{"compound": "amorphous SiO₂ surface with an OH density of 4.1 nm⁻²", "system": "reaction O-H* + Ru(tmm)(CO)3 → O-Ru(CO)3(tmm·H)* (Ru(tmm)(CO)3 = tricarbonyl(trimethylenemethane)ruthenium) at a full inhibitor layer of benzotriazole (bound by benzotriazole + OH* → C6H4N3* + H2O; 2.1 per nm²), 1.45 nm² periodic slab, gas held at 10 Pa", "method": "transition-state theory on optB88-vdW//r2SCAN+rVV10", "remark": "not checked against measurements; one patch of a glass that a learned potential made; the slab has a lower form; with estimated vibrations", "log10 of the rate constant from the adsorbed state in s⁻¹ at 250 °C": -2.0}
{"compound": "clean TiN(100) surface", "system": "reaction [C5H9O2]* + MoCl5 → Cl* + [C5H9O2]MoCl4* at a full inhibitor layer of pivalic acid (bound by tBuCOOH → C5H9O2* + ½ H2; 3.9 per nm²), less one molecule per cell,, 1.78 nm² periodic slab, gas held at 10 Pa", "method": "transition-state theory on rev-vdW-DF2//r2SCAN+rVV10", "remark": "not checked against measurements; each molecule is taken to wait as the bound ion; from a constrained structure, not a true saddle; the adsorbed precursor is ionized, so this holds only at about one per cell; with estimated vibrations", "log10 of the rate constant from the adsorbed state in s⁻¹ at 400 °C": -11.3}
{"compound": "W (110), bare", "system": "reaction MoF6 → MoF6* (between the inhibitors) at a full inhibitor layer of pyridine (bound by pyridine → C5H4N* + ½ H2; 4.7 per nm²), less one molecule per cell,, 1.48 nm² periodic slab, gas held at 10 Pa", "method": "transition-state theory on optB88-vdW//r2SCAN+rVV10", "remark": "not checked against measurements; from a constrained structure, not a true saddle; the adsorbed precursor is ionized, so this holds only at about one per cell; the inhibitors move aside, over an unknown barrier; the top may be a constrained point on the way into the layer; with estimated vibrations", "log10 of the rate constant from the adsorbed state in s⁻¹ at 400 °C": 12.3}
{"compound": "amorphous Ta₂O₅ surface with an OH density of 4.7 nm⁻²", "system": "reaction [C2H3O2]H* + Ru(EtCp)2 → [C2H3O2]Ru(EtCp)* + EtCpH (Ru(EtCp)2 = bis(ethylcyclopentadienyl)ruthenium) at a full inhibitor layer of acetic acid (bound by AcOH + OH* → C2H3O2* + H2O; 3.9 per nm²), less one molecule per cell,, 1.27 nm² periodic slab, gas held at 10 Pa", "method": "transition-state theory on HSE06-D3(BJ)//r2SCAN+rVV10", "remark": "not checked against measurements; from a constrained structure, not a true saddle; one patch of a glass that a learned potential made; the slab has a lower form; with estimated vibrations", "log10 of the rate constant from the adsorbed state in s⁻¹ at 250 °C": -13.2}
{"compound": "Ru (0001), bare", "system": "reaction Hf(OtBu)4 → C16H35HfO4* + H* (by C-H scission; Hf(OtBu)4 = tetrakis(tert-butoxo)hafnium) at a full inhibitor layer of aniline (bound by aniline → C6H6N* + ½ H2; 1.9 per nm²), 1.57 nm² periodic slab, gas held at 10 Pa", "method": "transition-state theory on rev-vdW-DF2//r2SCAN+rVV10", "remark": "not checked against measurements; with estimated vibrations", "log10 of the rate constant from the adsorbed state in s⁻¹ at 250 °C": 3.2}
{"compound": "amorphous Al₂O₃ surface with an OH density of 7.2 nm⁻²", "system": "reaction Ru(tmm)(CO)3 → Ru(tmm)(CO)2* + CO (Ru(tmm)(CO)3 = tricarbonyl(trimethylenemethane)ruthenium) at a full inhibitor layer of bis(dimethylamino)dimethylsilane (bound by SiMe2(NMe2)2 + H* → SiC4H12N* + C2H7N; 1.8 per nm²), 1.11 nm² periodic slab, gas held at 10 Pa", "method": "transition-state theory on ωB97M-V//r2SCAN+rVV10", "remark": "not checked against measurements; from a constrained structure, not a true saddle; one patch of a glass that a learned potential made; the slab has a lower form; with estimated vibrations", "log10 of the rate constant from the adsorbed state in s⁻¹ at 250 °C": -8.9}
{"compound": "β-phase Si₃N₄(0001) covered by 6.0 OH and 6.0 NH per nm²", "system": "reaction RuCpEt(CO)2 → Ru(C5H5)Et(CO)* + CO (RuCpEt(CO)2 = dicarbonyl(cyclopentadienyl)(ethyl)ruthenium), 1.50 nm² periodic slab, gas held at 10 Pa", "method": "transition-state theory on ωB97M-V//r2SCAN+rVV10", "remark": "r2SCAN+rVV10 missed its lab check on sticking probabilities; the slab has a lower form; with estimated vibrations", "log10 of the rate constant from the adsorbed state in s⁻¹ at 250 °C": -6.6}
{"compound": "amorphous HfO₂ surface with an OH density of 6.7 nm⁻²", "system": "reaction Hf(NMe2)4 → HfC8H24N4(H)* (in which the surface's O-H bond parts, with what it took from the surface in brackets; Hf(NMe2)4 = tetrakis(dimethylamido)hafnium) at a full inhibitor layer of methoxytrimethylsilane (bound by SiMe3(OMe) + H* → SiC3H9* + CH4O; 2.5 per nm²), less one molecule per cell,, 1.19 nm² periodic slab, gas held at 10 Pa", "method": "transition-state theory on HSE06-D3(BJ)//r2SCAN+rVV10", "remark": "not checked against measurements; from a constrained structure, not a true saddle; one patch of a glass that a learned potential made; with estimated vibrations", "log10 of the rate constant from the adsorbed state in s⁻¹ at 250 °C": 6.0}